Computed values

Q: What does DFT-r2SCAN give for a (10-1)-oriented surface of monoclinic NbO2 (niobium dioxide) (P2_1/c) (O termination above O and Nb)?
A: The surface energy is 1.2 J/m².